Simulation summary

Q: What does DD-PBE0 on HSE06 geometries give for interstitial Ge (Ge_{i}) in diamond cubic Si in Fd-3m, #227 (charge +1, spin 1/2, about C3v symmetry, nucleus: Si with 4 Si at 2.35 to 2.41 Å, 2.97 Å from the atom with the most spin, mean of 3 alike) (remark: this charge is never the stable one; probably depends on the cell's size)?
A: The Voronoi spin population of the atom is 0.017 electrons.

Task: estimate the r2SCAN on HSE06 geometries result for O on C's site next to a vacancy of Si in 4H-SiC in P63mc (4H polytype, charge +1, spin 3/2, on the hexagonal site of C and the quasi-cubic site of Si, about Cs symmetry, nucleus: Si with 4 C at 1.83 to 1.89 Å, 1.83 Å from the atom with the most spin, mean of 2 alike) (remark: a state with opposed spins is lower; not HSE06's ground state).
Answer: Voronoi spin population of the atom 0.006 electrons

Task: estimate the DD-PBE0 on HSE06 geometries result for substitutional Ru on the Hf site (Ru_{Hf}) in monoclinic HfO2 (charge 0, spin 1, about C1 symmetry, nucleus: Hf with 7 O at 2.04 to 2.22 Å, 3.16 Å from the atom with the most spin).
Answer: Voronoi spin population of the atom 0.001 electrons